{"compound": "interstitial H near the interfaces of the HfO2/SiO2/Si(001) structure", "system": "0.5 Å into the amorphous SiO2 from interface 4, the lower (001) face of Si against SiO2, bonded to 1 O at charge +1, bonded to 1 Si at charge -1", "method": "hybrid DFT (HSE06)", "remark": "one site in one model; shallow levels aren't counted; its depth differs with its charge", "stable charge with the Fermi level at the VBM of Si [e]": 1, "stable charge with the Fermi level at the CBM of Si [e]": -1}
{"compound": "fluorinated monoclinic HfO2(-111), with 18.3 F per nm²", "system": "F atom (bonded to Hf of the surface) of intact adsorbed ClF3, coverage 0.76 per nm²", "method": "PBEsol ΔSCF on r2SCAN+rVV10 geometries", "remark": "not checked against measurements; the surface is metastable, as it has a lower form; partly dissociated, with a bond stretched by over 18%; a bond of the surface opens", "core-level F 1s binding-energy shift (relative to F bonded to Cl in gaseous ClF3, 1.71 Å from its heavy neighbour) [eV]": -0.83}
{"compound": "the reaction Al(CH3)2Cl* → Al(CH3)2* + Cl* on Al-terminated D023-ZrAl3(110)", "method": "RPBE//rev-vdW-DF2", "remark": "this method puts whole depositions too far uphill", "reaction energy (each species adsorbed separately) [eV]": -0.06}
{"compound": "amorphous indium gallium zinc oxide with an atomic ratio of In:Ga:Zn = 5:1:3", "system": "8 Ga atoms, defect-free, quenched sample 5", "method": "DFT (r2SCAN)", "remark": "such values missed their lab check; a learned potential made the glass", "mean size of the quadrupole coupling C_Q of ⁷¹Ga (over all) [MHz]": 11.2, "mean size of the quadrupole coupling C_Q of ⁷¹Ga (over the 7 bonded to 4 O) [MHz]": 11.3}
{"compound": "cubic La2O3", "space_group": "Ia-3", "system": "interstitial F atom", "method": "hybrid DFT (HSE06)", "remark": "a lower state may be missing; the guest may have taken a host atom's site; this method missed its lab check", "highest stable charge [e]": 1}
{"compound": "Ge–Si bond cleavage in GeH2(OH)-SiH3 (a cluster model of SiGe) by NH2O⁻ in aqueous solution", "system": "3 further explicit waters, etchant at 1 mol/L, an alternative to the lowest path found, direct path with no adduct", "method": "r2SCAN-D4/SMD//B3LYP-D4", "remark": "this method missed its lab check; rough, as a constrained structure stands in for a saddle; ωB97M-V's barriers for Ge and SiGe are far above those from measured etch rates", "Gibbs energy barrier at 25 °C (largest rise from the reactants or any minimum reached first) [kJ/mol]": 93.5}
{"compound": "hexagonal GaN", "system": "defect pair of Sn on the Ga site and an interstitial F atom, charge +1, spin 1/2, about C1 symmetry", "method": "hybrid DFT (HSE06)", "net spin on all the F atoms [electrons]": 0.06, "net spin on all the Ga atoms [electrons]": -0.01, "net spin on all the N atoms [electrons]": 0.95, "net spin on all the Sn atoms [electrons]": 0.00}
{"compound": "180° domain wall on (11-20) in R3c LiNbO3", "system": "the Y wall, at -2% biaxial strain across the polar axis", "method": "HSE06 on r2SCAN+rVV10 geometries", "remark": "not checked against measurements; may be too high, as this method prefers another route", "barrier for the whole wall to move one step [mJ/m²]": 43.2}
{"compound": "W", "space_group": "Pm-3n", "system": "Pd(i) diffusion", "method": "RPBE on r2SCAN geometries", "remark": "not checked against measurements; activation energies built on it missed their lab check", "migration barrier (in all three dimensions) [eV]": 0.43}
{"compound": "m-O2Zr", "system": "defect pair of Sr on the Zr site and an O vacancy, charge -1, spin 1/2, on the O site with 3 Zr at a mean 2.09 Å, about C1 symmetry, nucleus: O with 4 Zr at 2.17 to 2.30 Å, 2.18 Å from the atom with the most spin", "method": "DD-PBE0 on HSE06 geometries", "isotropic ¹⁷O hyperfine coupling a [MHz]": -23.1, "axial ¹⁷O hyperfine coupling b (A∥ = a + 2b) [MHz]": -2.16, "quadrupole coupling eQVzz/h of ¹⁷O [MHz]": -0.92, "net spin on the atom (in its Voronoi cell) [electrons]": 0.018}
{"compound": "rutile-phase GeO2 (space group P42/mnm) with 4.17% of the Ge atoms replaced by Ti (1.5×10²¹ cm⁻³)", "system": "periodic array of neutral dopants, at the undoped r2SCAN lattice, no spin-orbit coupling", "method": "DFT (r2SCAN)", "remark": "not checked against measurements", "mean energy of the third-lowest Ti d level in the conduction band (above the valence band edge) [eV]": 5.67, "bottom of the third-lowest Ti d level in the conduction band (above the valence band edge) [eV]": 5.19, "top of the third-lowest Ti d level in the conduction band (above the valence band edge) [eV]": 6.29, "filling of the third-lowest Ti d level in the conduction band [%]": 0.0, "share on Ti of the third-lowest Ti d level in the conduction band [%]": 35}
{"compound": "wurtzite Zn0.67Mg0.33O with Ga on 8.33% of the cation sites and compensating vacancies on 4.17% of the cation sites", "system": "stress-free, one quasi-random Zn26Mg16Ga4O48 cell, lowest unconstrained path found for polarization reversal in 48 formula units", "method": "r2SCAN+rVV10", "remark": "not checked against measurements", "switching barrier [meV per formula unit]": 18.4}
{"compound": "Cu substituting for Si at the coincidence interface of B20 CoSi(001) with Ti-terminated TiN(111)", "system": "substituting for Si 1.0 Å from the interface plane, one solute atom per 1.15 nm², matched at 6:15 surface cells, rotated by 0°, TiN strained by 1.5% and -2.4%", "method": "DFT (r2SCAN)", "remark": "not checked against measurements; an idealized interface, with no sites tried inside the TiN; r2SCAN probably overstates its magnetism; the host has moments that may be an artifact; the interface was relaxed in a higher electronic state", "segregation energy from a substitutional site in bulk CoSi (negative if bound) [eV]": -0.44}
{"compound": "amorphous In-Ga-Zn oxide (In:Ga:Zn = 1:4:1)", "system": "Ga atom (bonded to 5 O; 3.14 Å from the defect) at an O vacancy holding one H (charge -1; as H on metal; the missing O was bonded to 2 Ga and 1 Zn; nearest metals Ga at 1.3 Å, Ga at 1.7 Å, Zn at 2.1 Å, Ga at 3.0 Å and Ga at 3.5 Å)", "method": "DFT (r2SCAN)", "remark": "such values missed their lab check; a learned potential made the glass; metals trap two of the electrons, and in HSE06 such forms are almost never as stable as charge +1", "quadrupole coupling C_Q of ⁷¹Ga [MHz]": 14.3, "field-gradient asymmetry η": 0.62}
{"compound": "CH3CCH3_ads → CH3CCH2_ads + H_ads on aluminum-terminated NiAl(100)", "method": "rev-vdW-DF2", "remark": "not checked against measurements", "reaction energy (each species adsorbed separately) [eV]": -0.29}
{"compound": "sublimation Li2(hmds)2(C4H10O)2(s) → Li2(hmds)2(C4H10O)2(g) (C4H10O has SMILES CCOCC)", "system": "molecular crystal, space group P-4n2, 2 formula units per primitive cell", "method": "rev-vdW-DF2", "remark": "this method missed its lab check on differences between like compounds; probably too high, as the crystal has no thermal expansion or disorder; a very soft mode may overstate the entropy and pressure", "sublimation entropy at 298 K and 1 bar [J/(mol K)]": 257}